First-principles data

Q: What does HSE06@PBE give for the Al6P3Sb2As (100) surface (C2) (film thickness 12.3 Å)?
A: The theoretical bandgap energy is 1.51 eV.

Task: estimate the PBEsol result for Sb substituting for Se (site 3 of 3) in a sheet of As2Se3 (1 in 18) (remark: doubtful: it includes the strain energy of another functional's geometry).
Answer: ΔE_sub 1.14 eV

Q: What does PBEsol give for the SrSi2 (11-20) surface (R-3m) (film thickness 5.8 Å)?
A: The nearest-neighbor distance averaged over all atoms is 2.540 Å, the slab thickness d between the centres of the outermost atoms is 3.843 Å and the shortest nearest-neighbor distance is 2.317 Å.

Task: estimate the PBEsol result for the Ni2GeSi (010) surface (Pmc2_1) (film thickness 11.2 Å).
Answer: nearest-neighbor distance averaged over all atoms 2.281 Å, slab thickness d between the centres of the outermost atoms 9.800 Å and shortest nearest-neighbor distance 2.216 Å